Calculated properties

Ba4ZrN4 [P-1] by HSE06 => computed energy gap 1.8 eV
monoclinic Na4GaCl5 [C2/m, no. 12] by r2SCAN+SOC => valence-band spin splitting 0.00 meV, linear-in-k valence-band spin-splitting parameter 0.00 eV Å, CB spin splitting 0.00 meV, spin-splitting strength α in the conduction band 0.00 eV Å
monoclinic Y2PdCu [P21/m, no. 11] by r2SCAN => magnitude of the Cu quadrupole coupling constant 21.5 MHz, highest NQR transition frequency for Cu 10.9 MHz
RaOsF6 [R-3m] by r2SCAN => total magnetic moment per atom 0.2 μB per atom